## gaseous Rh(MeCp)(C2H4)2⁻, doublet, anion of: bis(ethylene)(methylcyclopentadienyl)rhodium
ωB97X-D3(BJ) results
remark: the ion is at best metastable
charge on the Rh atom from Hirshfeld population analysis (HPA): 0.32 e
methylcyclopentadienyl ligand charge (Hirshfeld): -0.58 e
Hirshfeld charge on each ethylene ligand: -0.36 e
Hirshfeld ρ_s(Rh): 0.66
integrated Hirshfeld spin density on the methylcyclopentadienyl ligand: 0.19
Hirshfeld spin population on each ethylene ligand: 0.07

## gaseous RhS2⁻, singlet, anion of: rhodium disulfide
ωB97X-D3(BJ) results
remark: a ground state's spin is unsure; lacks the spin-orbit correction
charge on the Rh atom from Hirshfeld population analysis (HPA): -0.07 e
Hirshfeld charge on each S atom: -0.46 e

## gaseous Rh(Me-amd)(cod)⁺, doublet, cation of: (1,5-cyclooctadiene)(N,N'-dimethylacetamidinato)rhodium
ωB97X-D3(BJ) results
charge on the Rh atom from Hirshfeld population analysis (HPA): 0.48 e
Hirshfeld charge on the N,N'-dimethylacetamidinato ligand: 0.18 e
Hirshfeld charge on the 1,5-cyclooctadiene ligand: 0.33 e
Hirshfeld ρ_s(Rh): 0.69
Hirshfeld spin population on the N,N'-dimethylacetamidinato ligand: 0.29
Hirshfeld spin population on the 1,5-cyclooctadiene ligand: 0.02

## gaseous RhH(CO)2⁺, doublet, cation of: dicarbonylhydridorhodium
ωB97X-D3(BJ) results
charge on the Rh atom from Hirshfeld population analysis (HPA): 0.58 e
charge on the H atom from Hirshfeld population analysis (HPA): 0.03 e
Hirshfeld charge on each CO ligand: 0.20 e
Hirshfeld ρ_s(Rh): 0.97
Hirshfeld ρ_s(H): 0.00
Hirshfeld-integrated spin density on each CO fragment: 0.01